Calculations on Mg on Hf's site next to W on Hf's site in monoclinic HfO2 (space group P21/c) (charge -2, spin 1, about C1 symmetry, nucleus: Mg with 6 O at 2.03 to 2.25 Å, part of the defect, 3.16 Å from the atom with the most spin) with HSE06 hybrid DFT (remark: the isotropic part lacks core polarization) yield a ²⁵Mg Fermi contact term a_iso of -0.93 MHz and an axial component b of the ²⁵Mg hyperfine tensor (A_∥ = A_iso + 2b) of -0.14 MHz.

Calculations on Va_Mg-Na_Mg in MgO (magnesium oxide) (space group Fm-3m) (charge -1, spin 1, about C2v symmetry, nucleus: Mg with 6 O at 2.04 to 2.15 Å, 2.15 Å from the atom with the most spin, mean of 4 alike) with PBEsol on HSE06 geometries (remark: the isotropic part lacks core polarization) yield a ²⁵Mg Fermi contact term a_iso of 1.15 MHz and an axial component b of the ²⁵Mg hyperfine tensor (A_∥ = A_iso + 2b) of -0.06 MHz.

Calculations on Si_C-Mg_C in C (carbon) (space group Fd-3m) (charge -1, spin 1/2, about Cs symmetry, nucleus: Mg with 9 C at 1.80 to 2.22 Å and 1 Si at 2.22 Å, part of the defect, 1.8 Å from the atom with the most spin) with HSE06 hybrid DFT (remark: the isotropic part lacks core polarization) yield a ²⁵Mg Fermi contact term a_iso of 4.95 MHz and an axial component b of the ²⁵Mg hyperfine tensor (A_∥ = A_iso + 2b) of -2.17 MHz.